Computed values

indium zinc oxide (amorphous, 1 In per 5 Zn), Zn atom (bonded to 4 O; 3.93 Å from the defect) at interstitial H (charge -1; as H on metal; nearest metals Zn at 1.7 Å, Zn at 1.7 Å, Zn at 1.9 Å, Zn at 3.1 Å and Zn at 3.2 Å) / LAK on r2SCAN geometries (remark: such values missed their lab check; a learned potential made the glass; usually not the lowest form at this charge) / quadrupole coupling C_Q of ⁶⁷Zn 31.3 MHz
gallium zinc oxide (amorphous, 1 Ga per 5 Zn), Zn atom (bonded to 4 O at 1.94 to 2.07 Å) (the higher in coupling of 2 such), quenched sample no. 4, free of defects / DFT-r2SCAN (remark: such values missed their lab check; a learned potential made the glass) / quadrupole coupling C_Q of ⁶⁷Zn 23.5 MHz / field-gradient asymmetry η 0.22
amorphous 1:3:6 indium-gallium-zinc oxide, Zn atom (bonded to 4 O; 3.78 Å from the defect) at an O vacancy holding one H (charge -1; as H on metal; the missing O was bonded to 1 In, 1 Ga and 2 Zn; nearest metals Zn at 1.9 Å, Zn at 2.0 Å, Ga at 2.0 Å, In at 2.2 Å and Zn at 2.8 Å) / DFT-r2SCAN (remark: such values missed their lab check; a learned potential made the glass; it may ionize in a larger cell; metals trap two of the electrons, and in HSE06 such forms are almost never as stable as charge +1) / quadrupole coupling C_Q of ⁶⁷Zn 22.1 MHz / field-gradient asymmetry η 0.43
amorphous In-Zn oxide (In:Zn = 1:2), Zn atom (bonded to 4 O at 1.94 to 2.02 Å), defect-free, quenched sample 3 / HSE06 on r2SCAN geometries (remark: such values missed their lab check; a learned potential made the glass) / quadrupole coupling C_Q of ⁶⁷Zn 16.8 MHz
gallium zinc oxide (amorphous, 1 Ga per 2 Zn), Zn atom (bonded to 3 O; 3.67 Å from the defect) at an O vacancy holding one H (charge +1; as H on metal; the missing O was bonded to 3 Ga; nearest metals Ga at 1.8 Å, Ga at 1.9 Å, Ga at 2.5 Å, Zn at 3.4 Å and Zn at 3.6 Å) / LAK on r2SCAN geometries (remark: such values missed their lab check; a learned potential made the glass; includes a lasting rearrangement of the glass) / quadrupole coupling C_Q of ⁶⁷Zn 49.2 MHz
gallium zinc oxide (amorphous, 1 Ga per 1 Zn), Zn atom (bonded to 4 O; 3.55 Å from the defect) at an O vacancy (charge +2; the missing O was bonded to 4 Zn; nearest metals Zn at 1.8 Å, Zn at 2.1 Å, Zn at 2.4 Å, Zn at 2.5 Å and Ga at 3.0 Å) / DFT-r2SCAN (remark: such values missed their lab check; a learned potential made the glass) / quadrupole coupling C_Q of ⁶⁷Zn 21.7 MHz / field-gradient asymmetry η 0.81